When Y$_{8}$Ni$_{2}$Pd (C2/m, no. 12) is calculated with DFT (r2SCAN), the density of electronic states at ε$_{F}$ is 1.00 per eV per atom.
When RhInBi (F$\bar{4}$3m, no. 216) is calculated with DFT (r2SCAN), the density of electronic states at ε$_{F}$ is 0.41 per eV per atom.
When MgZr$_{5}$In$_{6}$ (C2/m, no. 12) is calculated with DFT (r2SCAN), the density of electronic states at ε$_{F}$ is 0.50 per eV per atom.
We ran DFT (r2SCAN) on Hf$_{2}$Ti$_{3}$Bi$_{2}$ (C2/m, no. 12) and found that its density of electronic states at ε$_{F}$ is 0.50 per eV per atom.